{"compound": "Nb₂VO₇", "space_group": "Cm", "method": "r²SCAN+U+rVV10", "enthalpy of formation [eV per atom]": -2.79}
{"compound": "2H delafossite CuCoO₂", "method": "r²SCAN+U", "magnetic moment per atom [μ_B/atom]": 0.00}
{"compound": "CuSn₃As₅", "space_group": "P1", "method": "r²SCAN+rVV10", "volumetric mass density [g/cm³]": 5.70, "signed distance to the hull of all other phases (positive above) [meV per atom]": 31, "E_coh per atom [eV per atom]": 3.37, "D(EF) [per eV per atom]": 0.01}
{"compound": "GdBC₂", "space_group": "P4₂/mbc", "method": "a learned potential, on a structure that the potential relaxed and DFT didn't", "volume after relaxation with a machine-learning interatomic potential instead of DFT [Å³/atom]": 10.31, "MLIP formation energy (MLIP-relaxed structure, no DFT relaxation) [eV per atom]": -0.246, "energy relative to competing phases from a machine-learning potential, on a geometry optimized with the potential but not with DFT [meV per atom]": 219}